We ran PBEsol on AgLi3H8N4 (I-4) (-3% biaxial strain in the (001) plane) and found that its strain energy per atom is 3.397 meV/atom and its mean in-plane stress σ$_∥$ (positive = tensile) is -1.902 GPa.

When GeSiO$_4$ (P321) (biaxially strained by -2% in the (0001) plane) is calculated with PET-OMat-S (machine-learned potential), the strain energy per atom is 3.015 meV/atom and the mean in-plane stress σ$_∥$ (positive = tensile) is -1.479 GPa.

When ScAl2N3 (Cm) (+2.4% uniaxial strain along [100], other dimensions held) is calculated with SevenNet-0 (machine-learned potential), the strain energy per atom is 5.452 meV/atom and the uniaxial stress (tension positive) is 6.088 GPa.

We ran GFN1-xTB (tight binding) on Ge$_2$Si (Imma) (+1.5% shear, axes [001] and [100]) and found that its strain energy per atom is 0.750 meV/atom and its tangential stress is 0.683 GPa.

When Hf$_3$Zr$_2$N$_5$ (R-3m) ((0001) in-plane biaxial strain of +2%, no out-of-plane cell relaxation) is calculated with PBE (remark: doubtful), the strain energy per atom is 16.77 meV/atom.

We ran PBEsol on InGa$_2$AlSb$_4$ (R3m) (biaxially strained by +1.5% in the (0001) plane) and found that its strain energy per atom is 4.170 meV/atom and its mean in-plane stress σ$_∥$ (positive = tensile) is 1.478 GPa.

When RbAlSiO$_4$ (P6$_3$) (-3% uniaxial strain parallel to [11-20]) is calculated with PET-OMAD-S+D3(BJ) (machine-learned potential), the strain energy per atom is 3.449 meV/atom and the uniaxial stress (tension positive) is -2.354 GPa.

When MgCdZn$_8$Se$_{10}$ (P3m1) (biaxially strained by +1.5% in the (10-10) plane) is calculated with PET-OMAD-S (machine-learned potential), the strain energy per atom is 3.233 meV/atom and the mean in-plane stress σ$_∥$ (positive = tensile) is 1.477 GPa.